Calculated properties

Compound & Symmetry & System & Method & Remark & Defect formation energy [eV] \\
\hline
ordered Cd$_{0.5}$Hg$_{0.5}$Te & P3m1 & neutral Hg-on-Cd antisite defect, pure-element reservoirs, 36-atom supercell & LDA & doubtful: it includes the strain energy of another functional's geometry & 0.3 \\
ordered Y$_{5}$Ge$_{1.5}$Si$_{1.5}$ & P$\bar{6}$2m & neutral interstitial Y, pure-element reservoirs, 32-atom supercell & PBEsol & doubtful: it includes the strain energy of another functional's geometry & 2.6 \\
HfSiC$_{2}$ & P3m1 & neutral Si-on-C antisite defect (next to 1 Hf and 3 Si), pure-element reservoirs, 32-atom supercell & PET-OMAD-S (machine-learned potential) & - & 1.3 \\
Al$_{3}$La$_{3}$N$_{2}$O$_{6}$ & Cm & neutral La-on-Al antisite defect (3-fold site), pure-element reservoirs, 28-atom supercell & PBEsol & - & -0.7 \\
GaAl4As3Sb2 & Cm & neutral Sb-on-Al antisite (site 1 of 4), 30-atom cell, from the pure elements & SevenNet-l3i5+D3(BJ) (machine-learned potential) & - & 1.8 \\
PtRu & P$\bar{6}$m2 & neutral Pt-site vacancy, platinum-rich, 36 atoms/cell & PBEsol & doubtful & 1.4 \\
Ta2Se & P4/nmm & neutral Se vacancy, 24-atom cell, Ta-rich & PBE+D3(BJ) & - & 1.4 \\
Ge$_{7}$C & P3m1 & neutral C-on-Ge antisite defect (site 3 of 7), carbon-rich, 32 atoms/cell & rev-vdW-DF2 & doubtful: it includes the strain energy of another functional's geometry & 1.9 \\
2H-WSe$_{2}$ & - & neutral W-site vacancy, selenium-rich, 24 atoms/cell & PET-OMat-S (machine-learned potential) & doubtful: it includes the strain energy of another functional's geometry & 2.5 \\
W$_{2}$TaN$_{3}$ & P$\bar{6}$m2 & neutral Ta-on-W antisite defect, pure-element reservoirs, 24-atom supercell & PBE & - & -2.3 \\
MoSeTe & P6$_{3}$mc & neutral Mo-site vacancy, pure-element reservoirs, 24-atom supercell & rev-vdW-DF2 & - & 3.7 \\
GeSi$_{11}$ & Cm & neutral interstitial Si, silicon-rich, 36 atoms/cell & PBE & doubtful: it includes the strain energy of another functional's geometry & 3.4 \\